{"formula": "bare RuAl(110)", "case": "Cl atom (bonded to Zr, and to Ru of the surface; one of 4 alike) of intact adsorbed ZrCl4, coverage 1.00 per nm²", "xc": "r2SCAN on r2SCAN+rVV10 geometries", "Bader charge on Cl in the ground state [e]": -0.62, "Q_Bader of Cl (final state, incl. core-hole charge) [e]": -0.04, "adsorbate's uptake of Bader electrons in response to core ionisation (overstates the charge transfer)": 0.59, "range (max − min) of Cl 2p3/2 shifts over like atoms in the initial-state approximation [eV]": 0.16}
{"formula": "β-Si3N4(0001) with 6.0 NH2 and 6.0 NH per nm²", "case": "Cl atom (in Cl3Si; bonded to Si; one of 3 alike) of the adsorbed product of the step N-H* + SiCl4 → N-SiCl3* + HCl, coverage 0.67 per nm²", "xc": "r2SCAN on r2SCAN+rVV10 geometries", "remark": "the product may have lower forms", "Bader charge on Cl in the ground state [e]": -0.76, "Q_Bader of Cl (final state, incl. core-hole charge) [e]": 0.02, "adsorbate's uptake of Bader electrons in response to core ionisation (overstates the charge transfer)": 0.13}
{"formula": "Si(100)-(2×1):F with F–Si–Si–F dimers", "case": "Cl atom (in Cl3Hf; bonded to Hf; one of 3 alike) of reacted HfCl4 (split into Cl3FHf (with F from the slab, on F) and Cl (on Si)), adsorbed at a surface density of 0.85 × 10¹⁴ per cm²", "xc": "r2SCAN on r2SCAN+rVV10 geometries", "remark": "other products may be lower", "Bader charge on Cl in the ground state [e]": -0.57, "Q_Bader of Cl (final state, incl. core-hole charge) [e]": 0.13, "adsorbate's uptake of Bader electrons in response to core ionisation (overstates the charge transfer)": 0.17, "range (max − min) of Cl 2p3/2 shifts over like atoms in the initial-state approximation [eV]": 0.15}
{"formula": "clean α-Al2O3(0001) surface", "case": "Cl atom (in Cl3Si; bonded to Si, and to Al of the surface) of reacted SiCl4 (split into Cl3Si (on Al and O) and Cl (on Al)), adsorbed at a surface density of 0.73 × 10¹⁴ per cm²", "xc": "r2SCAN on r2SCAN+rVV10 geometries", "remark": "other products may be lower", "Bader charge on Cl in the ground state [e]": -0.76, "Q_Bader of Cl (final state, incl. core-hole charge) [e]": -0.02, "adsorbate's uptake of Bader electrons in response to core ionisation (overstates the charge transfer)": 0.15}
{"formula": "(2×2)-O_hcp/Ru(0001) at θ_O = 0.25", "case": "Cl atom (in BCl2; bonded to B) of reacted BCl3 (split into BCl2 (on O and Ru) and Cl (on Ru)), adsorbed at a surface density of 0.99 × 10¹⁴ per cm²", "xc": "r2SCAN on r2SCAN+rVV10 geometries", "remark": "other products may be lower", "Bader charge on Cl in the ground state [e]": -0.70, "Q_Bader of Cl (final state, incl. core-hole charge) [e]": -0.01, "adsorbate's uptake of Bader electrons in response to core ionisation (overstates the charge transfer)": 0.50}
{"formula": "non-crystalline InGaZnO4 carrying 6.9 OH per nm² of surface", "case": "Cl atom (bonded to Al; accepting an H bond from O; one of 2 alike) of intact adsorbed AlCl3, adsorbed at a surface density of 0.86 × 10¹⁴ per cm²", "xc": "r2SCAN on r2SCAN+rVV10 geometries", "remark": "one small patch, and a learned potential made the glass; the surface is metastable, as it has a lower form; a bond of the surface opens", "Bader charge on Cl in the ground state [e]": -0.81, "Q_Bader of Cl (final state, incl. core-hole charge) [e]": 0.02, "adsorbate's uptake of Bader electrons in response to core ionisation (overstates the charge transfer)": 0.13, "range (max − min) of Cl 2p3/2 shifts over like atoms in the initial-state approximation [eV]": 0.16}
{"formula": "SiO2(101) (α-cristobalite, single SiOH: 4.9 nm⁻²)", "case": "Cl atom (in Cl3H2MoO2; bonded to Mo; one of 3 alike) of the adsorbed product of the step O-MoOCl3* + H2O → O-MoCl3(OH)2* (earlier: MoOCl4 binds at O-H and loses Cl as HCl), adsorbed at a surface density of 0.61 × 10¹⁴ per cm²", "xc": "r2SCAN on r2SCAN+rVV10 geometries", "remark": "the product may have lower forms", "Bader charge on Cl in the ground state [e]": -0.42, "Q_Bader of Cl (final state, incl. core-hole charge) [e]": 0.11, "adsorbate's uptake of Bader electrons in response to core ionisation (overstates the charge transfer)": 0.17, "range (max − min) of Cl 2p3/2 shifts over like atoms in the initial-state approximation [eV]": 0.15}
{"formula": "uncovered (111) face of copper", "case": "Cl atom (in C3H7Cl2Si; bonded to Si) of reacted Si(nPr)Cl3 (split into C3H7Cl2Si (on Cu) and Cl (on Cu)), adsorbed at a surface density of 1.14 × 10¹⁴ per cm²", "xc": "r2SCAN on r2SCAN+rVV10 geometries", "remark": "other products may be lower", "Bader charge on Cl in the ground state [e]": -0.74, "Q_Bader of Cl (final state, incl. core-hole charge) [e]": -0.07, "adsorbate's uptake of Bader electrons in response to core ionisation (overstates the charge transfer)": 0.60}
{"formula": "bare NiSi (010) substrate (Pnma axes, b < a, c)", "case": "Cl atom (bonded to Mo) of intact adsorbed MoOCl4, adsorbed at a surface density of 0.89 × 10¹⁴ per cm²", "xc": "r2SCAN on r2SCAN+rVV10 geometries", "remark": "the thin slab distorts; the surface is metastable, as it has a lower form; at best metastable, as a reacted form is lower; a charge-transfer final state, so the main line may lie higher", "Q_Bader of Cl (final state, incl. core-hole charge) [e]": 0.03, "adsorbate's uptake of Bader electrons in response to core ionisation (overstates the charge transfer)": 0.84}
{"formula": "non-crystalline HfO2 carrying 6.7 OH per nm² of surface", "case": "Cl atom (bonded to Al; accepting an H bond from O; one of 2 alike) of intact adsorbed AlCl3, adsorbed at a surface density of 0.84 × 10¹⁴ per cm²", "xc": "r2SCAN on r2SCAN+rVV10 geometries", "remark": "one small patch, and a learned potential made the glass; a bond of the surface opens", "Bader charge on Cl in the ground state [e]": -0.81, "Q_Bader of Cl (final state, incl. core-hole charge) [e]": 0.02, "adsorbate's uptake of Bader electrons in response to core ionisation (overstates the charge transfer)": 0.11}
{"formula": "bare Ir(111)", "case": "Cl atom (bonded to 3 Ir of the surface) of reacted WCl6 (split into Cl5W (on Ir) and Cl (on Ir)), coverage 0.98 per nm²", "xc": "r2SCAN on r2SCAN+rVV10 geometries", "remark": "other products may be lower", "Bader charge on Cl in the ground state [e]": -0.35, "Q_Bader of Cl (final state, incl. core-hole charge) [e]": 0.02, "adsorbate's uptake of Bader electrons in response to core ionisation (overstates the charge transfer)": 0.71}
{"formula": "uncovered (110) face of molybdenum", "case": "Cl atom (bonded to Ta) of intact adsorbed TaCl5, adsorbed at a surface density of 0.89 × 10¹⁴ per cm²", "xc": "r2SCAN on r2SCAN+rVV10 geometries", "remark": "at best metastable, as a reacted form is lower; a charge-transfer final state, so the main line may lie higher", "Q_Bader of Cl (final state, incl. core-hole charge) [e]": 0.01, "adsorbate's uptake of Bader electrons in response to core ionisation (overstates the charge transfer)": 0.86}
{"formula": "one chlorine atom introduced into the amorphous Ta4N5 structure", "case": "in one cell, at the most stable site, with nearby atoms Ta 2.38, Ta 2.45, Ta 2.48, N 2.68 Å away", "xc": "DFT (r2SCAN)", "remark": "a most stable site has a host atom moved to another place, and a lower one may have been missed; a learned potential made the glass", "QTAIM charge on Cl [e]": -0.65, "approximate V̄_Cl per atom [Å³]": 17.8, "maximum atomic displacement in the host (occurring for N) [Å]": 2.21}
{"formula": "clean MgO(100)", "case": "Cl atom (bonded to Mo) of intact adsorbed MoO2Cl2, adsorbed at a surface density of 0.71 × 10¹⁴ per cm²", "xc": "r2SCAN on r2SCAN+rVV10 geometries", "remark": "a bond of the surface opens; less sure, as electrons probably drifted into a level that the hole pulls down", "Q_Bader of Cl (final state, incl. core-hole charge) [e]": 0.11, "adsorbate's uptake of Bader electrons in response to core ionisation (overstates the charge transfer)": 0.31}